Pd-doped Σ11 (113)[1-10] symmetric tilt grain boundary in fcc Cu (solute on the Cu site 1.2 Å away from the interface plane, boundary area of 0.85 nm² per solute atom) was studied in DFT-r2SCAN (remark: this method missed its lab check), where its dopant or impurity segregation energy, bulk Cu substitutional site as zero (negative if trapped) equals -0.02 eV. Within DFT-r2SCAN, S at the Cu(111)/TaN(0001) coincidence interface with Ta-terminated WC-type TaN (substitutional at the most loosely packed Cu site, 0.66 nm² per solute, 4:3 supercell matching, rotation 30°, in-plane strain in TaN of -0.6% and -0.6%) (remark: not checked against measurements; an idealized interface, with no sites tried inside the TaN) is found to have a dopant or impurity segregation energy, bulk Cu substitutional site as zero (negative if trapped) of -1.02 eV.